Q: What does HLE17 give for a (101)-oriented film of FIRb (~8 Å thick, indexed on the ordered crystal's axes)?
A: The IP is 5.72 eV.

Task: estimate the DFT (PBEsol) result for the (100) surface of BeCdSe2 (Pna21) (10.1 Å film).
Answer: IP 5.87 eV

Task: estimate the HSE06 hybrid DFT result for the F₆Mn₂Sr (101̄1) surface (P3̄1m) (3.5 Å slab).
Answer: IP 6.52 eV

Q: What does HSE06 hybrid DFT give for the barium tungsten oxide (001) surface (P2₁/m) (21.8 Å slab)?
A: The IP is 6.95 eV.

Q: What does DFT (PBEsol) give for the Li₂Se₂Sr (112̄0) surface (P3̄m1) (10.7 Å slab)?
A: The IP is 4.84 eV.

Q: What does r2SCAN meta-GGA give for a two-dimensional (2D) nanosheet of MoS₂Se₂W (remark: doubtful)?
A: The IP is 5.38 eV.

Task: estimate the r2SCAN meta-GGA result for the Cd₂Pb₂S₃Te (010) surface (Cm) (6.1 Å slab).
Answer: IP 5.25 eV

Task: estimate the r2SCAN meta-GGA result for the CuHfS₃Tl (110) surface (Cmcm) (7.1 Å slab).
Answer: IP 5.21 eV